compound; space group; system; method; remark; mean electron effective mass [m_e]
GaTe; -; 2D form, both in-plane lattice constants changed by +0.75%; DFT (r2SCAN); -; 0.28
tetragonal B₁₂PbSn; No. 123; -; DFT-PBE; doubtful; 0.27
Na3AlP2; C2/c; -4.5% biaxial strain in the (001) plane; DFT-PBEsol; doubtful: it relaxed to a cell whose proportions differ from the given one's by over 8%; 0.50
ZnCdSeTe; Pmm2; +1% uniaxial strain along [010]; GLLB-SC; -; 0.10
BiCl₃; -; 2D form, at the lattice parameters of YCl₃; DFT (LDA); -; 0.55
orthorhombic NaO₄VZn; No. 63; -; DFT-PBEsol; doubtful; 3.41
monoclinic BN₄Sc₃; No. 6; -; DFT-PBEsol; -; 0.87
monoclinic InNb₂O₈Sc; No. 3; strained +1.5% in shear between [001] and [010]; DFT-PBE; -; 1.88